Computed values

TaRh [P4/mmm] by r²SCAN → formation energy -0.5 eV per atom
In2GaAlSb4 [Amm2] by HSE → calculated band gap 0.5 eV
Al4AsSbBi2 [P2/m], pressure: 0.5 GPa by GGA-PBEsol (remark: without LO-TO splitting) → highest zone-center phonon frequency 272 cm⁻¹
TiRuSi [I4mm] by HSE (remark: doubtful: it includes the strain energy of another functional's geometry) → formation energy -0.7 eV per atom